Simulation summary

| formula | method | VBO (Li$_{3}$NbO$_{4}$ − LaInO$_{3}$) [eV] | CBO (Li$_{3}$NbO$_{4}$ − LaInO$_{3}$) [eV] |
|---|---|---|---|
| cation-ordered rock-salt Li$_{3}$NbO$_{4}$(110)/orthorhombic LaInO$_{3}$(001) stack | r2SCAN+rVV10 with HSE06 band edges | -0.90 | 0.24 |